According to HSE06 hybrid DFT, an O vacancy with added 2 F near the interface of amorphous SiO2 on amorphous InGaZnO4 (model 2) (5.7 Å into the amorphous SiO2 from interface 1) (remark: one site in one model; not checked against measurements) has an energy gained by binding 2 separate interstitial F atoms from 5.4 Å into a-SiO₂ (positive if bound), E_F at the top of the a-InGaZnO₄ valence band of 4.55 eV, an interstitial-F binding energy (positive if bound) relative to 2 separate F_i 5.4 Å into amorphous SiO₂, Fermi energy at the a-InGaZnO₄ gap center of 7.17 eV and a binding energy of 2 F atoms relative to separate interstitials 5.4 Å into amorphous SiO₂ (positive if bound), Fermi level at the amorphous InGaZnO₄ conduction-band edge of 6.51 eV.